Simulation summary

| crystal | case | method | remark | intrinsic coercive field from the path's steepest slope (forward) [MV/cm] | intrinsic coercive field from the path's steepest slope (backward) [MV/cm] |
|---|---|---|---|---|---|
| wurtzite GaN with Zn on 8.33% of the cation sites and Si on 8.33% of the cation sites | (0001) film at +2% biaxial strain, one quasi-random Ga40Zn4Si4N48 cell, uniform polarization reversal through the layered hexagonal structure | r²SCAN+rVV10 | this method missed its lab check; real films switch at far lower fields | 37.5 | 37.1 |